Calculated properties

trigonal Cd5S4Te in P3m1 by HSE06 -> theoretical minimum direct band gap 0.656 eV; vs measured: CdS0.8Te0.2 (alloy, wurtzite, P63mc): optical gap = 2.0 eV (film, direct allowed transition, optical transmission)
B19 VPt in Pmma by LDA -> mean density of states in a window of roughly ±0.2 eV centred on EF 0.989 states/eV per atom, average vF 3.136 10⁵ m/s